First-principles data

RbAg2VS4 [I-42m]
functional: HSE06 hybrid DFT
calculated VBM–CBM gap: 0.57 eV

trigonal caesium aluminium molybdate [#164]
functional: r2SCAN+U
calculated VBM–CBM gap: 4.38 eV

triclinic Mn2CrHf2N5 [#1]
functional: r2SCAN+rVV10
calculated VBM–CBM gap: 0.84 eV

tetragonal La2AlO3N [#107]
functional: r2SCANh
calculated VBM–CBM gap: 2.20 eV